Relaxed structures from a DFT study of Mn on Ga's site next to interstitial F in GaN (P63mc)

They can include metastable forms and reference structures, such as a clean host or a free molecule. Learned potentials proposed many of the starting structures, and made any amorphous part.

A periodic cell (FGa149MnN150, charge +1, net moment 2 μB), relaxed in r2SCAN:
301
Lattice="15.919 0 0 -7.9595 13.7863 0 0 0 15.5531" pbc="T T T"
Mn -0.001 1.78 0.023
Ga 6.37 1.842 0
Ga 9.546 1.842 0
Ga 3.219 1.884 0.005
Ga 12.698 1.884 0.005
Ga -1.613 4.591 0.014
Ga 1.61 4.591 0.014
Ga 4.789 4.61 0.003
Ga 7.958 4.597 0
Ga 11.127 4.61 0.003
Ga 6.365 7.349 0
Ga 9.551 7.349 0
Ga -3.184 7.35 -0.001
Ga -0.001 7.355 0.005
Ga 3.181 7.35 -0.001
Ga -4.775 10.104 0.002
Ga -1.592 10.111 0.002
Ga 1.589 10.111 0.002
Ga 4.772 10.104 0.002
Ga -6.38 12.824 0.016
Ga 6.377 12.824 0.016
Ga -3.183 12.864 0.007
Ga -0.001 12.865 0.001
Ga 3.181 12.864 0.007
F -0.001 0.07 0.736
N 3.183 1.843 1.947
N 12.734 1.844 1.947
N -0.001 1.974 1.907
N -3.188 7.354 1.949
N 3.185 7.354 1.949
N 7.958 10.103 1.947
N 6.365 1.84 1.951
N 9.551 1.839 1.951
N -1.607 4.623 1.954
N 1.604 4.623 1.954
N 4.775 4.596 1.954
N 7.958 4.594 1.952
N 11.141 4.596 1.954
N -0.001 7.358 1.955
N 6.366 7.35 1.953
N 9.55 7.35 1.953
N -4.767 10.095 1.953
N -1.592 10.111 1.954
N 1.589 10.11 1.954
N 4.764 10.095 1.953
N -6.294 12.814 2.005
N 6.291 12.814 2.005
N -3.17 12.865 1.957
N -0.001 12.87 1.952
N 3.167 12.865 1.957
Ga 1.62 0.889 2.588
Ga 4.782 0.913 2.595
Ga 7.958 0.918 2.593
Ga 11.134 0.913 2.595
Ga 14.297 0.889 2.588
Ga 3.187 3.684 2.601
Ga 6.368 3.677 2.594
Ga 9.548 3.677 2.594
Ga 12.729 3.684 2.6
Ga -0.001 3.777 2.604
Ga 4.776 6.436 2.595
Ga 7.958 6.434 2.592
Ga 11.14 6.436 2.595
Ga -1.6 6.459 2.598
Ga 1.597 6.459 2.598
Ga -3.18 9.187 2.595
Ga -0.001 9.197 2.596
Ga 3.177 9.186 2.595
Ga 6.364 9.189 2.592
Ga 9.552 9.189 2.592
Ga -4.732 11.917 2.625
Ga -1.583 11.947 2.597
Ga 1.581 11.947 2.597
Ga 4.729 11.917 2.625
Ga 7.958 11.937 2.6
N 1.584 0.924 4.53
N 4.773 0.918 4.545
N 7.958 0.92 4.544
N 11.144 0.918 4.545
N 14.333 0.924 4.53
N -0.001 3.685 4.542
N 3.182 3.678 4.546
N 6.366 3.676 4.545
N 9.55 3.676 4.545
N 12.734 3.678 4.546
N -1.593 6.437 4.547
N 1.59 6.437 4.547
N 4.773 6.434 4.546
N 7.958 6.433 4.544
N 11.144 6.434 4.546
N -3.182 9.188 4.548
N -0.001 9.191 4.548
N 3.179 9.188 4.548
N 6.364 9.191 4.546
N 9.552 9.191 4.546
N -1.59 11.948 4.549
N 1.587 11.948 4.549
N -4.761 11.94 4.571
N 4.759 11.94 4.571
N 7.958 11.945 4.55
Ga -0.001 1.844 5.181
Ga 3.185 1.841 5.182
Ga 6.368 1.839 5.185
Ga 9.549 1.839 5.185
Ga 12.731 1.841 5.182
Ga -1.6 4.604 5.189
Ga 1.597 4.604 5.189
Ga 4.778 4.598 5.186
Ga 7.958 4.596 5.185
Ga 11.138 4.598 5.186
Ga -3.186 7.354 5.19
Ga -0.001 7.357 5.19
Ga 3.184 7.354 5.19
Ga 6.367 7.352 5.184
Ga 9.549 7.352 5.184
Ga -4.773 10.101 5.195
Ga -1.593 10.11 5.189
Ga 1.59 10.11 5.189
Ga 4.771 10.101 5.195
Ga 7.958 10.105 5.186
Ga -6.365 12.859 5.178
Ga -3.176 12.867 5.196
Ga -0.001 12.868 5.189
Ga 3.174 12.867 5.196
Ga 6.362 12.859 5.178
N -0.001 1.841 7.131
N 3.183 1.839 7.133
N 6.367 1.839 7.136
N 9.55 1.839 7.136
N 12.734 1.839 7.133
N -1.594 4.597 7.137
N 1.591 4.597 7.137
N 4.774 4.596 7.138
N 7.958 4.595 7.137
N 11.142 4.596 7.138
N -3.184 7.352 7.141
N -0.001 7.352 7.143
N 3.182 7.352 7.141
N 6.366 7.351 7.136
N 9.55 7.351 7.136
N -4.775 10.107 7.145
N -1.593 10.11 7.141
N 1.59 10.11 7.141
N 4.773 10.107 7.145
N 7.958 10.109 7.139
N -6.368 12.868 7.132
N -3.182 12.869 7.145
N -0.001 12.868 7.14
N 3.179 12.869 7.145
N 6.365 12.868 7.132
Ga 1.593 0.918 7.767
Ga 4.777 0.92 7.775
Ga 7.958 0.919 7.777
Ga 11.139 0.92 7.775
Ga 14.323 0.918 7.767
Ga -0.001 3.681 7.77
Ga 3.183 3.679 7.774
Ga 6.367 3.677 7.775
Ga 9.549 3.677 7.775
Ga 12.733 3.679 7.774
Ga -1.593 6.436 7.781
Ga 1.591 6.436 7.78
Ga 4.775 6.435 7.777
Ga 7.958 6.433 7.775
Ga 11.141 6.435 7.777
Ga -3.183 9.19 7.781
Ga -0.001 9.192 7.779
Ga 3.181 9.19 7.781
Ga 6.366 9.188 7.776
Ga 9.551 9.188 7.776
Ga -4.775 11.947 7.773
Ga -1.591 11.948 7.78
Ga 1.588 11.948 7.78
Ga 4.773 11.947 7.773
Ga 7.958 11.948 7.769
N 1.594 0.92 9.722
N 4.776 0.92 9.728
N 7.958 0.92 9.73
N 11.14 0.92 9.728
N 14.322 0.92 9.721
N -0.001 3.682 9.723
N 3.181 3.68 9.729
N 6.366 3.677 9.729
N 9.55 3.677 9.729
N 12.736 3.68 9.729
N -1.593 6.432 9.736
N 1.59 6.432 9.736
N 4.774 6.434 9.73
N 7.958 6.433 9.728
N 11.143 6.434 9.73
N -3.184 9.19 9.734
N -0.001 9.191 9.732
N 3.181 9.19 9.734
N 6.364 9.189 9.726
N 9.553 9.189 9.726
N -4.777 11.949 9.729
N -1.592 11.948 9.733
N 1.59 11.948 9.733
N 4.775 11.948 9.729
N 7.958 11.949 9.727
Ga -0.001 1.842 10.329
Ga 3.189 1.842 10.353
Ga 6.368 1.84 10.366
Ga 9.548 1.84 10.366
Ga 12.727 1.842 10.353
Ga -1.592 4.596 10.368
Ga 1.59 4.596 10.368
Ga 4.777 4.598 10.364
Ga 7.958 4.597 10.366
Ga 11.139 4.598 10.364
Ga -3.186 7.353 10.369
Ga -0.001 7.355 10.369
Ga 3.183 7.353 10.37
Ga 6.367 7.352 10.366
Ga 9.549 7.352 10.366
Ga -4.777 10.109 10.366
Ga -1.592 10.11 10.37
Ga 1.59 10.11 10.37
Ga 4.775 10.109 10.366
Ga 7.958 10.103 10.356
Ga -6.368 12.866 10.358
Ga -3.184 12.867 10.365
Ga -0.001 12.868 10.369
Ga 3.181 12.867 10.365
Ga 6.365 12.866 10.358
N -0.001 1.843 12.284
N 3.19 1.846 12.313
N 6.366 1.839 12.322
N 9.55 1.839 12.322
N 12.726 1.846 12.313
N -1.586 4.588 12.336
N 1.583 4.588 12.336
N 4.776 4.598 12.319
N 7.958 4.596 12.32
N 11.14 4.598 12.319
N -3.183 7.35 12.325
N -0.001 7.353 12.324
N 3.18 7.35 12.325
N 6.366 7.351 12.319
N 9.55 7.351 12.319
N -4.778 10.112 12.321
N -1.593 10.111 12.323
N 1.59 10.111 12.323
N 4.775 10.112 12.321
N 7.958 10.098 12.302
N -6.369 12.877 12.322
N -3.185 12.869 12.32
N -0.001 12.868 12.323
N 3.182 12.869 12.32
N 6.367 12.877 12.322
Ga 1.59 0.939 12.895
Ga 14.326 0.939 12.895
Ga -0.001 3.658 12.945
Ga 7.958 11.928 12.94
Ga 4.778 0.917 12.952
Ga 7.958 0.918 12.957
Ga 11.138 0.917 12.952
Ga 3.191 3.684 12.955
Ga 6.368 3.678 12.957
Ga 9.548 3.678 12.957
Ga 12.725 3.684 12.955
Ga -1.591 6.436 12.959
Ga 1.588 6.436 12.959
Ga 4.776 6.436 12.958
Ga 7.958 6.434 12.959
Ga 11.14 6.436 12.958
Ga -3.184 9.192 12.959
Ga -0.001 9.193 12.961
Ga 3.182 9.192 12.959
Ga 6.366 9.188 12.956
Ga 9.55 9.188 12.956
Ga -4.775 11.949 12.955
Ga -1.593 11.948 12.96
Ga 1.59 11.948 12.96
Ga 4.772 11.949 12.955
N 4.765 0.92 14.911
N 7.958 0.919 14.912
N 11.152 0.92 14.911
N 1.583 1.023 14.874
N 14.334 1.023 14.874
N 3.194 3.698 14.91
N 6.366 3.676 14.912
N 9.55 3.676 14.912
N 12.723 3.698 14.91
N -1.581 6.415 14.914
N 1.578 6.415 14.914
N 4.772 6.436 14.912
N 7.958 6.432 14.913
N 11.144 6.436 14.912
N -3.18 9.188 14.912
N -0.001 9.188 14.915
N 3.177 9.188 14.912
N 6.356 9.178 14.909
N 9.56 9.178 14.909
N 7.958 11.875 14.865
N -4.773 11.954 14.909
N -1.594 11.95 14.914
N 1.592 11.95 14.914
N 4.771 11.954 14.909
N -0.001 3.548 14.96
Ga 7.958 10.075 15.542

A periodic cell (FGa149MnN150, net moment 3 μB), relaxed in r2SCAN:
301
Lattice="15.919 0 0 -7.9595 13.7863 0 0 0 15.5531" pbc="T T T"
Mn -0.001 1.779 0.037
Ga 6.366 1.839 0
Ga 9.552 1.839 0
Ga -1.594 4.584 0.019
Ga 1.593 4.584 0.019
Ga 4.779 4.601 0.003
Ga 7.959 4.594 0
Ga 11.139 4.601 0.003
Ga -3.181 7.348 0
Ga 3.18 7.348 0
Ga 6.365 7.347 0
Ga 9.553 7.347 0
Ga -0.001 7.352 0.006
Ga -4.776 10.106 0.001
Ga -1.592 10.11 0.002
Ga 1.591 10.11 0.002
Ga 4.774 10.106 0.001
Ga -6.378 12.849 0.001
Ga 6.376 12.849 0.001
Ga -3.187 12.864 0.003
Ga -0.001 12.866 0
Ga 3.185 12.864 0.003
F -0.001 0.101 0.753
N 3.177 1.843 1.944
N 12.741 1.843 1.944
N 7.959 10.106 1.946
N 6.365 1.839 1.951
N 9.553 1.839 1.951
N -0.001 1.985 2.033
N -1.602 4.626 1.964
N 1.601 4.626 1.964
N 4.774 4.596 1.955
N 7.959 4.594 1.952
N 11.143 4.596 1.955
N -3.188 7.357 1.952
N -0.001 7.361 1.959
N 3.186 7.357 1.952
N 6.367 7.351 1.953
N 9.551 7.351 1.953
N -4.767 10.099 1.953
N -1.591 10.112 1.955
N 1.59 10.112 1.955
N 4.766 10.099 1.953
N -6.296 12.827 2.002
N 6.295 12.827 2.002
N -3.17 12.866 1.954
N -0.001 12.87 1.951
N 3.169 12.866 1.954
Ga 1.587 0.916 2.599
Ga 4.771 0.917 2.588
Ga 7.959 0.92 2.59
Ga 11.147 0.917 2.588
Ga 14.331 0.916 2.599
Ga 3.18 3.681 2.597
Ga 6.366 3.677 2.591
Ga 9.551 3.677 2.591
Ga 12.738 3.681 2.597
Ga -0.001 3.765 2.646
Ga 4.776 6.435 2.594
Ga 7.959 6.434 2.591
Ga 11.142 6.435 2.594
Ga -1.599 6.455 2.6
Ga 1.598 6.455 2.6
Ga -3.181 9.189 2.594
Ga -0.001 9.197 2.596
Ga 3.18 9.189 2.594
Ga 6.366 9.193 2.589
Ga 9.552 9.193 2.589
Ga -4.741 11.927 2.619
Ga 4.74 11.927 2.619
Ga -1.586 11.95 2.594
Ga 1.584 11.95 2.594
Ga 7.959 11.95 2.589
N 4.774 0.921 4.543
N 7.959 0.921 4.543
N 11.144 0.921 4.543
N 3.182 3.681 4.548
N 6.367 3.678 4.544
N 9.551 3.678 4.544
N 12.736 3.681 4.548
N 4.774 6.436 4.547
N 7.959 6.433 4.544
N 11.144 6.436 4.547
N -3.182 9.191 4.548
N -0.001 9.195 4.549
N 3.181 9.191 4.548
N 6.365 9.191 4.544
N 9.553 9.191 4.544
N -1.589 11.95 4.547
N 1.588 11.95 4.547
N 7.959 11.947 4.547
N 1.591 0.924 4.552
N 14.327 0.924 4.552
N -0.001 3.711 4.589
N -1.594 6.444 4.552
N 1.593 6.444 4.552
N -4.761 11.941 4.569
N 4.76 11.941 4.569
Ga 3.184 1.842 5.185
Ga 6.367 1.84 5.181
Ga 9.551 1.84 5.181
Ga 12.733 1.842 5.185
Ga -0.001 1.853 5.178
Ga -1.601 4.611 5.201
Ga 1.6 4.611 5.201
Ga 4.777 4.598 5.184
Ga 7.959 4.596 5.183
Ga 11.141 4.598 5.184
Ga -3.186 7.357 5.19
Ga -0.001 7.359 5.192
Ga 3.185 7.357 5.19
Ga 6.368 7.354 5.182
Ga 9.55 7.354 5.182
Ga -4.774 10.105 5.192
Ga -1.592 10.112 5.188
Ga 1.591 10.112 5.188
Ga 4.773 10.105 5.192
Ga 7.959 10.109 5.181
Ga -6.365 12.864 5.177
Ga -3.178 12.869 5.191
Ga -0.001 12.869 5.186
Ga 3.177 12.869 5.191
Ga 6.363 12.864 5.177
N -0.001 1.843 7.135
N 3.187 1.842 7.137
N 6.369 1.84 7.134
N 9.549 1.84 7.134
N 12.731 1.842 7.137
N -1.598 4.603 7.148
N 1.597 4.603 7.148
N 4.777 4.597 7.137
N 7.959 4.595 7.136
N 11.141 4.597 7.137
N -3.185 7.354 7.143
N -0.001 7.354 7.145
N 3.184 7.354 7.143
N 6.367 7.351 7.136
N 9.551 7.351 7.136
N -4.775 10.106 7.142
N -1.592 10.111 7.141
N 1.591 10.111 7.141
N 4.774 10.106 7.142
N 7.959 10.106 7.134
N -6.366 12.866 7.132
N -3.18 12.869 7.141
N -0.001 12.868 7.139
N 3.179 12.869 7.141
N 6.365 12.866 7.132
Ga 1.592 0.919 7.763
Ga 4.778 0.92 7.773
Ga 7.959 0.92 7.775
Ga 11.139 0.92 7.773
Ga 14.325 0.919 7.763
Ga -0.001 3.683 7.77
Ga 3.186 3.68 7.777
Ga 6.368 3.677 7.775
Ga 9.55 3.677 7.775
Ga 12.732 3.68 7.777
Ga -1.594 6.438 7.786
Ga 1.592 6.438 7.786
Ga 4.776 6.435 7.777
Ga 7.959 6.433 7.775
Ga 11.142 6.435 7.777
Ga -3.184 9.191 7.781
Ga -0.001 9.193 7.781
Ga 3.182 9.191 7.781
Ga 6.367 9.189 7.774
Ga 9.551 9.189 7.774
Ga -4.774 11.947 7.77
Ga -1.591 11.949 7.779
Ga 1.59 11.949 7.779
Ga 4.773 11.947 7.77
Ga 7.959 11.946 7.764
N 1.596 0.917 9.716
N 4.78 0.918 9.724
N 7.959 0.919 9.729
N 11.137 0.918 9.724
N 14.322 0.917 9.716
N -0.001 3.682 9.721
N 3.183 3.681 9.728
N 6.367 3.676 9.729
N 9.551 3.676 9.729
N 12.735 3.681 9.728
N -1.592 6.433 9.739
N 1.591 6.433 9.739
N 4.774 6.433 9.731
N 7.959 6.432 9.728
N 11.143 6.433 9.731
N -3.182 9.189 9.734
N -0.001 9.19 9.734
N 3.181 9.189 9.734
N 6.364 9.187 9.725
N 9.553 9.187 9.725
N -4.772 11.944 9.722
N -1.591 11.947 9.731
N 1.59 11.947 9.731
N 4.771 11.944 9.722
N 7.959 11.942 9.716
Ga -0.001 1.84 10.333
Ga 3.19 1.841 10.349
Ga 12.728 1.841 10.349
Ga -6.367 12.861 10.349
Ga 6.366 12.861 10.349
Ga 6.368 1.838 10.367
Ga 9.55 1.838 10.367
Ga -1.59 4.593 10.371
Ga 1.589 4.593 10.371
Ga 4.776 4.596 10.368
Ga 7.959 4.595 10.367
Ga 11.141 4.596 10.368
Ga -3.185 7.352 10.373
Ga -0.001 7.354 10.375
Ga 3.183 7.352 10.373
Ga 6.367 7.351 10.367
Ga 9.551 7.351 10.367
Ga -4.776 10.108 10.366
Ga -1.592 10.109 10.371
Ga 1.591 10.109 10.371
Ga 4.775 10.108 10.366
Ga 7.959 10.102 10.356
Ga -3.184 12.866 10.364
Ga -0.001 12.867 10.369
Ga 3.183 12.866 10.364
N -0.001 1.837 12.278
N 3.197 1.846 12.296
N 6.368 1.837 12.321
N 9.55 1.837 12.321
N 12.721 1.846 12.296
N -1.585 4.586 12.331
N 1.584 4.586 12.331
N 4.776 4.595 12.321
N 7.959 4.593 12.321
N 11.142 4.595 12.321
N -3.181 7.348 12.327
N 3.18 7.348 12.327
N 6.366 7.348 12.32
N 9.552 7.348 12.32
N -0.001 7.351 12.327
N -4.775 10.107 12.319
N -1.592 10.109 12.324
N 1.591 10.109 12.324
N 4.774 10.107 12.319
N 7.959 10.093 12.301
N -6.368 12.86 12.299
N -3.184 12.866 12.317
N -0.001 12.866 12.322
N 3.183 12.866 12.317
N 6.366 12.86 12.299
Ga 1.596 0.924 12.89
Ga 14.321 0.924 12.89
Ga 7.959 11.93 12.937
Ga 4.774 0.918 12.952
Ga 7.959 0.918 12.959
Ga 11.144 0.918 12.952
Ga -0.001 3.649 12.965
Ga 3.185 3.676 12.957
Ga 6.367 3.676 12.959
Ga 9.551 3.676 12.959
Ga 12.733 3.676 12.957
Ga -1.589 6.428 12.964
Ga 1.588 6.428 12.964
Ga 4.775 6.432 12.961
Ga 7.959 6.432 12.96
Ga 11.143 6.432 12.961
Ga -3.184 9.189 12.961
Ga -0.001 9.19 12.964
Ga 3.183 9.189 12.961
Ga 6.367 9.187 12.957
Ga 9.551 9.187 12.957
Ga -4.778 11.947 12.953
Ga -1.593 11.948 12.96
Ga 1.592 11.948 12.96
Ga 4.777 11.947 12.953
N 1.611 0.969 14.817
N 14.307 0.969 14.817
N 4.767 0.919 14.909
N 7.959 0.919 14.913
N 11.151 0.919 14.909
N -0.001 3.59 14.948
N 3.187 3.691 14.912
N 6.366 3.675 14.913
N 9.552 3.675 14.913
N 12.731 3.691 14.912
N -1.583 6.417 14.918
N 1.582 6.417 14.918
N 4.773 6.432 14.914
N 7.959 6.43 14.913
N 11.145 6.432 14.914
N -3.18 9.186 14.914
N -0.001 9.189 14.917
N 3.179 9.186 14.914
N 6.358 9.177 14.91
N 9.559 9.177 14.91
N -4.771 11.947 14.906
N -1.593 11.949 14.913
N 1.592 11.949 14.913
N 4.77 11.947 14.906
N 7.959 11.882 14.864
Ga 3.189 1.862 15.545
Ga 12.729 1.862 15.545
Ga 7.959 10.086 15.54

A periodic cell (FGa149MnN150, charge -1, net moment 4 μB), relaxed in r2SCAN:
301
Lattice="15.919 0 0 -7.9595 13.7863 0 0 0 15.5531" pbc="T T T"
Ga 6.371 1.837 0.001
Ga 9.558 1.839 0
Ga 12.752 1.847 0.01
Mn 0.027 1.855 0.024
Ga 7.96 4.595 0.001
Ga 11.137 4.597 0.002
Ga -3.19 7.361 0.001
Ga 3.184 7.357 0.001
Ga 6.367 7.354 0.001
Ga 9.549 7.352 0
Ga -4.772 10.101 0.001
Ga 1.594 10.112 0.001
Ga 4.779 10.116 0
Ga 7.957 10.105 0.002
Ga 0.002 12.868 0.001
Ga 3.19 12.871 0.004
Ga 6.383 12.878 0.01
F 1.487 2.697 0.717
N -1.599 4.598 1.946
N 4.776 4.596 1.946
N -6.369 12.86 1.946
N 3.249 1.795 1.999
N 6.383 1.835 1.955
N 9.547 1.839 1.953
N 12.708 1.834 1.962
N 7.958 4.596 1.955
N 11.139 4.596 1.956
N 1.587 4.674 1.999
N -3.188 7.354 1.956
N -0.007 7.368 1.954
N 3.188 7.368 1.955
N 6.367 7.352 1.955
N 9.549 7.352 1.954
N -4.777 10.106 1.956
N -1.594 10.109 1.952
N 1.591 10.112 1.956
N 4.774 10.106 1.953
N 7.957 10.107 1.956
N 6.35 12.847 1.962
N -3.175 12.854 1.954
N 0.001 12.866 1.956
N 3.179 12.865 1.958
N -0.107 1.777 2.096
Ga 1.58 0.924 2.591
Ga 4.803 0.902 2.613
Ga 7.963 0.919 2.593
Ga 11.129 0.918 2.596
Ga 14.266 0.884 2.646
Ga -0.002 3.664 2.591
Ga 3.171 3.669 2.577
Ga 6.361 3.674 2.587
Ga 9.549 3.676 2.592
Ga 12.737 3.673 2.591
Ga -1.59 6.431 2.587
Ga 4.77 6.43 2.587
Ga 7.957 6.432 2.591
Ga 11.142 6.433 2.591
Ga 1.59 6.467 2.613
Ga -3.185 9.191 2.592
Ga -0.004 9.195 2.592
Ga 3.184 9.195 2.593
Ga 6.366 9.189 2.592
Ga 9.55 9.191 2.591
Ga -1.591 11.943 2.592
Ga 1.59 11.947 2.594
Ga 4.767 11.937 2.596
Ga -4.778 11.952 2.587
Ga 7.957 11.952 2.591
N 7.961 0.917 4.548
N 3.183 3.676 4.544
N 6.367 3.675 4.544
N 9.549 3.675 4.547
N 12.731 3.674 4.548
N -1.594 6.436 4.545
N 4.773 6.434 4.544
N 7.958 6.433 4.545
N 11.14 6.434 4.545
N -3.184 9.191 4.546
N -0.002 9.195 4.547
N 3.182 9.194 4.548
N 6.365 9.19 4.547
N 9.549 9.189 4.545
N -4.776 11.946 4.545
N -1.59 11.945 4.547
N 1.59 11.947 4.549
N 7.955 11.946 4.548
N 1.593 0.913 4.558
N 4.79 0.909 4.567
N 11.133 0.916 4.551
N 14.293 0.9 4.597
N -0.005 3.682 4.558
N 1.59 6.452 4.567
N 4.768 11.941 4.551
Ga -0.01 1.833 5.167
Ga 3.186 1.835 5.174
Ga 6.371 1.838 5.189
Ga 9.547 1.838 5.188
Ga 12.719 1.838 5.201
Ga -1.594 4.596 5.183
Ga 1.59 4.6 5.174
Ga 4.771 4.593 5.177
Ga 7.956 4.595 5.182
Ga 11.141 4.595 5.182
Ga -3.186 7.352 5.181
Ga -0.005 7.357 5.188
Ga 3.185 7.357 5.189
Ga 6.365 7.351 5.182
Ga 9.549 7.352 5.183
Ga -4.777 10.109 5.181
Ga -1.593 10.11 5.186
Ga 1.59 10.11 5.187
Ga 4.773 10.107 5.188
Ga 7.958 10.109 5.182
Ga -6.369 12.866 5.183
Ga -3.183 12.861 5.188
Ga -0.002 12.866 5.187
Ga 3.18 12.866 5.189
Ga 6.359 12.854 5.201
N -0.004 1.836 7.13
N 3.186 1.837 7.132
N 6.371 1.839 7.141
N 9.55 1.838 7.142
N 12.726 1.84 7.15
N -1.598 4.598 7.137
N 1.592 4.599 7.132
N 4.778 4.597 7.132
N 7.959 4.596 7.135
N 11.139 4.597 7.136
N -3.188 7.354 7.134
N -0.004 7.357 7.14
N 3.186 7.356 7.141
N 6.368 7.353 7.135
N 9.55 7.352 7.136
N -4.777 10.107 7.134
N -1.593 10.11 7.139
N 1.591 10.111 7.141
N 4.774 10.109 7.142
N 7.958 10.106 7.136
N -6.369 12.861 7.137
N -3.183 12.863 7.14
N 0 12.867 7.141
N 3.182 12.867 7.144
N 6.364 12.859 7.15
Ga 1.59 0.92 7.763
Ga 4.776 0.918 7.77
Ga 7.959 0.919 7.781
Ga 11.14 0.919 7.786
Ga 14.326 0.919 7.771
Ga -0.001 3.675 7.763
Ga 3.183 3.676 7.764
Ga 6.367 3.677 7.773
Ga 9.549 3.677 7.777
Ga 12.73 3.678 7.776
Ga -1.595 6.436 7.772
Ga 1.591 6.435 7.77
Ga 4.776 6.434 7.773
Ga 7.958 6.433 7.775
Ga 11.142 6.434 7.775
Ga -3.185 9.191 7.775
Ga -0.001 9.192 7.78
Ga 3.183 9.191 7.781
Ga 6.367 9.19 7.777
Ga 9.55 9.19 7.775
Ga -4.775 11.945 7.772
Ga -1.592 11.947 7.78
Ga 1.591 11.948 7.781
Ga 4.773 11.946 7.786
Ga 7.958 11.944 7.776
N 1.594 0.916 9.715
N 4.781 0.917 9.721
N 7.962 0.919 9.733
N 11.143 0.919 9.737
N 14.326 0.919 9.723
N -0.002 3.68 9.715
N 3.187 3.679 9.714
N 6.371 3.676 9.724
N 9.55 3.676 9.73
N 12.728 3.675 9.724
N -1.594 6.441 9.72
N 1.592 6.44 9.721
N 4.776 6.437 9.724
N 7.959 6.434 9.728
N 11.142 6.434 9.727
N -3.184 9.191 9.727
N 0 9.194 9.732
N 3.184 9.194 9.733
N 6.367 9.191 9.73
N 9.551 9.19 9.727
N -4.77 11.943 9.72
N -1.59 11.948 9.732
N 1.593 11.949 9.734
N 4.775 11.949 9.737
N 7.954 11.943 9.724
Ga -1.598 4.601 10.35
Ga -6.367 12.86 10.35
Ga 0.002 1.84 10.354
Ga 3.187 1.839 10.353
Ga 6.367 1.838 10.367
Ga 9.552 1.839 10.374
Ga 12.739 1.839 10.371
Ga 1.594 4.598 10.353
Ga 4.778 4.597 10.358
Ga 7.959 4.595 10.369
Ga 11.142 4.596 10.37
Ga -3.185 7.354 10.368
Ga 0 7.353 10.367
Ga 3.183 7.353 10.367
Ga 6.367 7.353 10.369
Ga 9.551 7.353 10.369
Ga -4.776 10.109 10.368
Ga -1.593 10.11 10.371
Ga 1.592 10.111 10.373
Ga 4.777 10.111 10.374
Ga 7.959 10.109 10.37
Ga -3.184 12.868 10.367
Ga 0 12.868 10.373
Ga 3.184 12.868 10.376
Ga 6.37 12.871 10.371
N 0.008 1.843 12.297
N 3.194 1.841 12.294
N 6.372 1.839 12.318
N 9.556 1.839 12.326
N 12.743 1.84 12.325
N -1.614 4.61 12.286
N 1.599 4.604 12.294
N 4.789 4.604 12.301
N 7.962 4.596 12.32
N 11.139 4.597 12.32
N -3.188 7.356 12.318
N -0.001 7.355 12.318
N 3.186 7.357 12.318
N 6.369 7.355 12.32
N 9.55 7.352 12.321
N -4.775 10.105 12.318
N -1.592 10.111 12.323
N 1.593 10.112 12.324
N 4.778 10.114 12.326
N 7.958 10.106 12.32
N -6.366 12.841 12.286
N -3.183 12.866 12.318
N 0.002 12.868 12.324
N 3.187 12.869 12.327
N 6.372 12.874 12.325
Ga 1.602 0.899 12.925
Ga -0.013 3.696 12.925
Ga 3.192 3.682 12.941
Ga 4.773 0.922 12.96
Ga 7.961 0.921 12.963
Ga 11.152 0.923 12.966
Ga 14.349 0.932 12.968
Ga 6.367 3.677 12.959
Ga 9.551 3.678 12.963
Ga 12.737 3.681 12.959
Ga -1.595 6.435 12.958
Ga 1.593 6.43 12.96
Ga 4.776 6.434 12.959
Ga 7.958 6.433 12.961
Ga 11.143 6.435 12.961
Ga -3.184 9.191 12.961
Ga 0.001 9.19 12.963
Ga 3.186 9.192 12.963
Ga 6.368 9.191 12.963
Ga 9.552 9.191 12.961
Ga -4.777 11.946 12.958
Ga -1.593 11.95 12.963
Ga 7.964 11.948 12.959
Ga 1.594 11.95 12.966
Ga 4.783 11.955 12.966
N 1.648 0.799 14.816
N -0.076 3.786 14.816
N 4.797 0.912 14.908
N 7.969 0.919 14.915
N 11.155 0.922 14.918
N 14.352 0.934 14.925
N 3.233 3.706 14.863
N 6.381 3.676 14.911
N 9.55 3.677 14.915
N 12.715 3.681 14.911
N 4.782 6.446 14.911
N 7.959 6.434 14.914
N 11.139 6.436 14.914
N -1.609 6.466 14.91
N 1.596 6.456 14.908
N -3.183 9.192 14.913
N 0.002 9.197 14.914
N 3.188 9.2 14.915
N 6.367 9.19 14.915
N 9.551 9.187 14.914
N -4.757 11.918 14.91
N -1.586 11.947 14.914
N 7.953 11.929 14.911
N 1.597 11.952 14.918
N 4.784 11.957 14.918
Ga 3.175 1.829 15.541
Ga -1.612 4.618 15.535
Ga 1.579 4.593 15.541
Ga 4.782 4.6 15.538
Ga -6.358 12.839 15.535
Ga 0 7.354 15.551
Ga -1.591 10.111 15.551
Ga -3.183 12.867 15.551
